First-principles data

| compound | space group | method | result |
|---|---|---|---|
| trigonal Ga$_3$Ni$_2$ | P$\bar{3}$m1 | GGA-PBEsol | phonon-limited resistivity along the most conductive direction at 300 K 6.51 micro-ohm cm; resistivity anisotropy ρ$_{max}$/ρ$_{min}$ 1.47; electron-phonon resistivity at 77 K in the Ziman approximation 1.01 micro-ohm cm; temperature coefficient of the phonon-limited resistivity at 300 K 0.37 % per K; τ$_{Drude}$(300 K) 22.3 fs; Drude plasma frequency ω$_p$ from PBEsol 5.49 eV |
| NiPdZn2 | P4/mmm | GGA-PBEsol | phonon-limited resistivity along the most conductive direction at 300 K 2.63 micro-ohm cm; resistivity anisotropy ρ$_{max}$/ρ$_{min}$ 2.02; electron-phonon resistivity at 77 K in the Ziman approximation 0.68 micro-ohm cm; temperature coefficient of the phonon-limited resistivity at 300 K 0.36 % per K; τ$_{Drude}$(300 K) 28.6 fs; Drude plasma frequency ω$_p$ from PBEsol 6.57 eV |
| Ti2NH | P3m1 | r²SCAN | phonon-limited resistivity along the most conductive direction at 300 K 13.14 micro-ohm cm; resistivity anisotropy ρ$_{max}$/ρ$_{min}$ 1.25; phonon contribution to the resistivity at 77 K (Ziman formula, r2SCAN meta-GGA) 0.81 micro-ohm cm; temperature coefficient of resistivity (TCR) due to electron-phonon scattering at 300 K, calculated with r2SCAN 0.47 % per K; τ$_{Drude}$ (300 K, r2SCAN) 26.1 fs; Drude plasma frequency calculated with r2SCAN 3.52 eV |
| Pd2AuIn | I4/mmm | r²SCAN | phonon-limited resistivity along the most conductive direction at 300 K 2.80 micro-ohm cm; resistivity anisotropy ρ$_{max}$/ρ$_{min}$ 1.99; phonon contribution to the resistivity at 77 K (Ziman formula, r2SCAN meta-GGA) 0.83 micro-ohm cm; temperature coefficient of resistivity (TCR) due to electron-phonon scattering at 300 K, calculated with r2SCAN 0.35 % per K; τ$_{Drude}$ (300 K, r2SCAN) 26.0 fs; Drude plasma frequency calculated with r2SCAN 6.71 eV |
| RhSb | Pnma | r²SCAN | phonon-limited resistivity along the most conductive direction at 300 K 25.08 micro-ohm cm; resistivity anisotropy ρ$_{max}$/ρ$_{min}$ 1.65; phonon contribution to the resistivity at 77 K (Ziman formula, r2SCAN meta-GGA) 5.47 micro-ohm cm; temperature coefficient of resistivity (TCR) due to electron-phonon scattering at 300 K, calculated with r2SCAN 0.354 % per K; τ$_{Drude}$ (300 K, r2SCAN) 12.1 fs; Drude plasma frequency calculated with r2SCAN 3.58 eV |
| rock-salt LaO | Fm$\bar{3}$m | GGA-PBEsol | phonon-limited resistivity along the most conductive direction at 300 K 15.34 micro-ohm cm; resistivity anisotropy ρ$_{max}$/ρ$_{min}$ 1.00; electron-phonon resistivity at 77 K in the Ziman approximation 1.98 micro-ohm cm; temperature coefficient of the phonon-limited resistivity at 300 K 0.38 % per K; τ$_{Drude}$(300 K) 7.1 fs; Drude plasma frequency ω$_p$ from PBEsol 6.72 eV |
| YbNi2P2 | I4/mmm | r²SCAN | phonon-limited resistivity along the most conductive direction at 300 K 7.61 micro-ohm cm; resistivity anisotropy ρ$_{max}$/ρ$_{min}$ 1.85; phonon contribution to the resistivity at 77 K (Ziman formula, r2SCAN meta-GGA) 1.42 micro-ohm cm; temperature coefficient of resistivity (TCR) due to electron-phonon scattering at 300 K, calculated with r2SCAN 0.38 % per K; τ$_{Drude}$ (300 K, r2SCAN) 25.3 fs; Drude plasma frequency calculated with r2SCAN 4.20 eV |
| tetragonal RuLaGeH | P4/nmm | GGA-PBEsol | phonon-limited resistivity along the most conductive direction at 300 K 43.99 micro-ohm cm; resistivity anisotropy ρ$_{max}$/ρ$_{min}$ 1.56; electron-phonon resistivity at 77 K in the Ziman approximation 8.97 micro-ohm cm; temperature coefficient of the phonon-limited resistivity at 300 K 0.36 % per K; τ$_{Drude}$(300 K) 17.0 fs; Drude plasma frequency ω$_p$ from PBEsol 2.40 eV |
| tetragonal RhLi$_4$H$_4$ | I4/m | r²SCAN | phonon-limited resistivity along the most conductive direction at 300 K 9.95 micro-ohm cm |
| cubic Bi$_2$Li | Fm$\bar{3}$m | GGA-PBEsol | phonon-limited resistivity along the most conductive direction at 300 K 14.81 micro-ohm cm; resistivity anisotropy ρ$_{max}$/ρ$_{min}$ 1.00; ρ(300 K) for 8 nm × 8 nm wire 19.8 micro-ohm cm |
| alpha-MoSi$_2$ | I4/mmm | GGA-PBEsol | phonon-limited resistivity along the most conductive direction at 300 K 11.62 micro-ohm cm; resistivity anisotropy ρ$_{max}$/ρ$_{min}$ 1.43; electron-phonon resistivity at 77 K in the Ziman approximation 1.06 micro-ohm cm; temperature coefficient of the phonon-limited resistivity at 300 K 0.43 % per K; τ$_{Drude}$(300 K) 57.5 fs; Drude plasma frequency ω$_p$ from PBEsol 2.42 eV |
| tetragonal Rh$_2$KP$_2$ | I4/mmm | r²SCAN | phonon-limited resistivity along the most conductive direction at 300 K 13.55 micro-ohm cm; resistivity anisotropy ρ$_{max}$/ρ$_{min}$ 20.64; phonon contribution to the resistivity at 77 K (Ziman formula, r2SCAN meta-GGA) 2.38 micro-ohm cm; temperature coefficient of resistivity (TCR) due to electron-phonon scattering at 300 K, calculated with r2SCAN 0.39 % per K; τ$_{Drude}$ (300 K, r2SCAN) 20.0 fs; Drude plasma frequency calculated with r2SCAN 3.51 eV |
| tetragonal AlRh$_2$Mg | P4/mmm | GGA-PBEsol | phonon-limited resistivity along the most conductive direction at 300 K 2.97 micro-ohm cm; resistivity anisotropy ρ$_{max}$/ρ$_{min}$ 1.11; ρ(300 K) for 8 nm × 8 nm wire 15.1 micro-ohm cm |
| NiCuSn2 | P-3m1 | GGA-PBEsol | phonon-limited resistivity along the most conductive direction at 300 K 5.54 micro-ohm cm; resistivity anisotropy ρ$_{max}$/ρ$_{min}$ 1.81; electron-phonon resistivity at 77 K in the Ziman approximation 1.16 micro-ohm cm; temperature coefficient of the phonon-limited resistivity at 300 K 0.35 % per K; τ$_{Drude}$(300 K) 15.3 fs; Drude plasma frequency ω$_p$ from PBEsol 7.01 eV |
| Sc2PI2 | P-3m1 | GGA-PBEsol | phonon-limited resistivity along the most conductive direction at 300 K 18.36 micro-ohm cm; resistivity anisotropy ρ$_{max}$/ρ$_{min}$ 30.48; electron-phonon resistivity at 77 K in the Ziman approximation 3.25 micro-ohm cm; temperature coefficient of the phonon-limited resistivity at 300 K 0.38 % per K; τ$_{Drude}$(300 K) 19.7 fs; Drude plasma frequency ω$_p$ from PBEsol 3.03 eV |
| NaCl-type SnSb | - | GGA-PBEsol | phonon-limited resistivity along the most conductive direction at 300 K 9.11 micro-ohm cm; resistivity anisotropy ρ$_{max}$/ρ$_{min}$ 1.00; electron-phonon resistivity at 77 K in the Ziman approximation 1.85 micro-ohm cm; temperature coefficient of the phonon-limited resistivity at 300 K 0.34 % per K; τ$_{Drude}$(300 K) 6.8 fs; Drude plasma frequency ω$_p$ from PBEsol 8.91 eV |
| orthorhombic Sn$_4$La$_2$Li | Amm2 | r²SCAN | phonon-limited resistivity along the most conductive direction at 300 K 25.20 micro-ohm cm |
| tetragonal SnY$_2$SbTe$_2$ | P$\bar{4}$m2 | r²SCAN | phonon-limited resistivity along the most conductive direction at 300 K 30.19 micro-ohm cm; resistivity anisotropy ρ$_{max}$/ρ$_{min}$ 5.92; phonon contribution to the resistivity at 77 K (Ziman formula, r2SCAN meta-GGA) 8.39 micro-ohm cm; temperature coefficient of resistivity (TCR) due to electron-phonon scattering at 300 K, calculated with r2SCAN 0.35 % per K; τ$_{Drude}$ (300 K, r2SCAN) 6.8 fs; Drude plasma frequency calculated with r2SCAN 4.16 eV |
| ThRh3 | Pm-3m | GGA-PBEsol | phonon-limited resistivity along the most conductive direction at 300 K 11.51 micro-ohm cm; resistivity anisotropy ρ$_{max}$/ρ$_{min}$ 1.00; electron-phonon resistivity at 77 K in the Ziman approximation 2.00 micro-ohm cm; temperature coefficient of the phonon-limited resistivity at 300 K 0.35 % per K; τ$_{Drude}$(300 K) 12.3 fs; Drude plasma frequency ω$_p$ from PBEsol 5.88 eV |
| hexagonal ZnNi$_4$La | P$\bar{6}$m2 | GGA-PBEsol | phonon-limited resistivity along the most conductive direction at 300 K 18.63 micro-ohm cm; resistivity anisotropy ρ$_{max}$/ρ$_{min}$ 1.61; electron-phonon resistivity at 77 K in the Ziman approximation 4.09 micro-ohm cm; temperature coefficient of the phonon-limited resistivity at 300 K 0.36 % per K; τ$_{Drude}$(300 K) 19.1 fs; Drude plasma frequency ω$_p$ from PBEsol 3.21 eV |
| tetragonal Zr$_2$ScN$_3$ | I4/mmm | GGA-PBEsol | phonon-limited resistivity along the most conductive direction at 300 K 10.79 micro-ohm cm; resistivity anisotropy ρ$_{max}$/ρ$_{min}$ 1.38; ρ(300 K) for 8 nm × 8 nm wire 20.6 micro-ohm cm |
| YbPb | P4/mmm | GGA-PBEsol | phonon-limited resistivity along the most conductive direction at 300 K 10.61 micro-ohm cm; resistivity anisotropy ρ$_{max}$/ρ$_{min}$ 2.64; electron-phonon resistivity at 77 K in the Ziman approximation 3.07 micro-ohm cm; temperature coefficient of the phonon-limited resistivity at 300 K 0.339 % per K; τ$_{Drude}$(300 K) 15.3 fs; Drude plasma frequency ω$_p$ from PBEsol 4.89 eV |
| hexagonal Ga$_2$Ca | P6$_3$/mmc | r²SCAN | phonon-limited resistivity along the most conductive direction at 300 K 25.83 micro-ohm cm; resistivity anisotropy ρ$_{max}$/ρ$_{min}$ 2.12; phonon contribution to the resistivity at 77 K (Ziman formula, r2SCAN meta-GGA) 4.86 micro-ohm cm; temperature coefficient of resistivity (TCR) due to electron-phonon scattering at 300 K, calculated with r2SCAN 0.36 % per K; τ$_{Drude}$ (300 K, r2SCAN) 42.4 fs; Drude plasma frequency calculated with r2SCAN 1.92 eV |
| TcRh5 | P-6m2 | GGA-PBEsol | phonon-limited resistivity along the most conductive direction at 300 K 9.22 micro-ohm cm; resistivity anisotropy ρ$_{max}$/ρ$_{min}$ 2.32; electron-phonon resistivity at 77 K in the Ziman approximation 1.36 micro-ohm cm; temperature coefficient of the phonon-limited resistivity at 300 K 0.37 % per K; τ$_{Drude}$(300 K) 9.1 fs; Drude plasma frequency ω$_p$ from PBEsol 6.88 eV |